Simulation summary

indium aluminum gallium selenide In$_{2}$AlGaSe$_{4}$ [P1], (010) in-plane biaxial strain of +0.8% | DFT-r2SCAN | electron band mass 0.19 m₀
HgZn$_{3}$SSe$_{3}$ [Pm] | DFT-PBEsol | electron band mass 0.07 m₀
AuAgRb$_{2}$Cs$_{2}$P$_{2}$ [C2], strained +1.2% in shear between [010] and [100] | TASK | electron band mass 0.51 m₀
CH4N2Se [Pnma], on the lattice of CH4N2S | HSE06+D3 | electron band mass 1.39 m₀
Cu2In2SiGeSe8 [C2] | DFT-r2SCAN | electron band mass 0.18 m₀
C$_{12}$H$_{4}$F$_{4}$Cl$_{2}$O$_{2}$ [P-1] | HSE06+D3(BJ) (remark: doubtful) | electron band mass 2.37 m₀
CB$_{4}$Cl$_{6}$O [R3m] | HSE06+D3 (remark: doubtful: the result may have an error that comes from the set-up or the analysis) | electron band mass 2.53 m₀
AgCaTeF [P4/nmm], -0.5% [001] uniaxial strain | AM05 | electron band mass 0.21 m₀
sodium copper bromide Na$_{4}$CuBr$_{5}$ [R3m] | DFT-r2SCAN | electron band mass 0.40 m₀
Cd4ZnS5 [R3m], +0.8% biaxial strain in the (0001) plane | DFT-PBEsol | electron band mass 0.12 m₀
AlKSiO$_{4}$ [I-4] | DFT (LDA) | electron band mass 0.50 m₀
C6H8N2O2 [P21/c], -1.2% biaxial strain in the (001) plane | r²SCAN+D4 | electron band mass 2.70 m₀
wolframite TaInO$_{4}$ [P2/c], (001) in-plane biaxial strain of +1%, no out-of-plane cell relaxation | DFT-PBEsol | electron band mass 1.00 m₀
BaLiSeF [P4/nmm] | r²SCAN-L | electron band mass 0.66 m₀
ZnBeSeTe [P3m1] | DFT-r2SCAN | electron band mass 0.19 m₀
BNH2 [P43212], at 1.5 GPa | HISS | electron band mass 1.31 m₀